Simulation summary

Q: What does HSE06 give for a Ru_Ga center in wurtzite GaN (charge 0, spin 1/2, about Cs symmetry, nucleus: N with 3 Ga at 1.91 to 1.95 Å and 1 Ru at 2.03 Å, 2.03 Å from the atom with the most spin, mean of 2 alike)?
A: The smallest-magnitude principal value of the ¹⁴N hyperfine tensor is 8.93 MHz, the ¹⁴N principal hyperfine coupling constant (middle by magnitude) is 10.9 MHz, the ¹⁴N hyperfine A-tensor eigenvalue with the largest absolute value is 22.9 MHz and the part of the ¹⁴N hyperfine constant a_iso due to core-electron spin polarization is -2.88 MHz.

Q: What does HSE06 give for a Hf_Al-Mg_Al pair in 2H-AlN (charge +1, spin 1/2, about Cs symmetry, nucleus: N with 4 Al at 1.89 to 1.90 Å, 2.89 Å from the atom with the most spin)?
A: The smallest-magnitude principal value of the ¹⁴N hyperfine tensor is -0.87 MHz, the ¹⁴N principal hyperfine coupling constant (middle by magnitude) is -0.90 MHz, the ¹⁴N hyperfine A-tensor eigenvalue with the largest absolute value is 9.56 MHz and the part of the ¹⁴N hyperfine constant a_iso due to core-electron spin polarization is -3.37 MHz.

Q: What does HSE06 give for an O_N-H_i pair in BN [F-43m] (charge +1, spin 1/2, about C3v symmetry, nucleus: N with 4 B at 1.52 to 1.58 Å, 3.26 Å from the atom with the most spin, mean of 3 alike) (remark: this charge is never the stable one)?
A: The smallest-magnitude principal value of the ¹⁴N hyperfine tensor is 0.27 MHz, the ¹⁴N principal hyperfine coupling constant (middle by magnitude) is 0.28 MHz, the ¹⁴N hyperfine A-tensor eigenvalue with the largest absolute value is 1.10 MHz and the part of the ¹⁴N hyperfine constant a_iso due to core-electron spin polarization is -0.09 MHz.